DFT results

Calculations on the (110) surface of KNa2P [Fm-3m] (10.1 Å film) with HSE12s yield a calculated minimum direct band gap of 0.646 eV. Calculations on a sheet of Sb4SSeTe4 [Cm] (2 layers) with r2SCAN+D3(BJ) yield a calculated minimum direct band gap of 0.474 eV. With r2SCAN, we obtain for the Tl4SSe(010) surface [C2/m] (slab thickness = 8.7 Å) a calculated minimum direct band gap of 0.695 eV. With r2SCAN, we obtain for SnGe2Se2Te [Cmc2_1] a calculated minimum direct band gap of 0.876 eV.